HSE run on tetragonal AgSrSeF (101) surface in P4/nmm, outermost layer Sr, subsurface AgF, from the bulk band edges finished: ionization energy = 3.76 eV
HSE run on orthorhombic Ag2GeO3 (011) surface in P212121, outermost layer a half layer of Ag, subsurface Ag, from the bulk band edges finished: ionization energy = 6.22 eV
r²SCAN run on RbNdW2O8 in C2/c, (001) surface, ending in O over O and O, from the bulk band edges (remark: 4f levels left out) finished: ionization energy = 7.46 eV
HSE run on β-Mg2P2O7 (010) surface, outermost layer Mg, subsurface 2 O, from the bulk band edges finished: ionization energy = 7.73 eV
HSE run on orthorhombic La3SbN2 (011) surface in Pmmn, outermost layer Sb, subsurface 2 La, from the bulk band edges finished: ionization energy = 2.53 eV
HSE run on monoclinic InAgSeS (11-1) surface in Cc, outermost layer Ag, subsurface S, from the bulk band edges finished: ionization energy = 6.19 eV
r2SCAN+U run on FeIn3Ti2O10 in P21, (101) surface, ending in O over O and TiO2, from the bulk band edges finished: ionization energy = 6.87 eV
HSE run on CaN in C2/m, (001) surface, ending in Ca over N, from the bulk band edges finished: ionization energy = 2.03 eV
r2SCAN+rVV10 run on Cs2PdI2Br4 in I4/mmm, (101) surface, ending in I over I, from the bulk band edges finished: ionization energy = 6.08 eV
r2SCAN+rVV10 run on Ruddlesden-Popper ZrBa2S4 (110) surface, outermost layer a half layer of S, subsurface Ba2ZrS2, from the bulk band edges finished: ionization energy = 5.82 eV
HSE run on cubic Zn4RhSc (110) surface in F-43m, outermost layer a half layer of Zn, subsurface ScRhZn2, from the bulk band edges finished: ionization energy = 3.81 eV
r²SCAN run on cubic Sc2O3 in Ia-3, (201) surface, ending in O over Sc, ScO2, 2 O and O, from the bulk band edges finished: ionization energy = 6.67 eV
r2SCAN+rVV10 run on trigonal WSeS (0001) surface in P-3m1, outermost layer S, subsurface W, S and Se, from the bulk band edges finished: ionization energy = 5.20 eV
r²SCAN run on orthorhombic Gd2SrO4 (001) surface in Pnma, outermost layer O, subsurface O and Sr, from the bulk band edges finished: ionization energy = 5.46 eV
HSE run on monoclinic Nb2AgPS10 (100) surface in C2/c, outermost layer S, subsurface 2 S, from the bulk band edges finished: ionization energy = 5.74 eV
HSE run on monoclinic TiSe3 (100) surface in P21/m, outermost layer Se, subsurface Ti, from the bulk band edges finished: ionization energy = 4.88 eV